Simulation summary

Within LDA, Ga substituting for Si in SiO2 (R-3) (16.7% Ga) is found to have a computed width of the largest electronic gap close to EF of 4.640 eV and a computed ε(lowest unoccupied) − ε(highest occupied) of 0.372 eV. Experimentally, undoped SiO2 (phase not stated) has a band gap of 9.0 eV (300 K).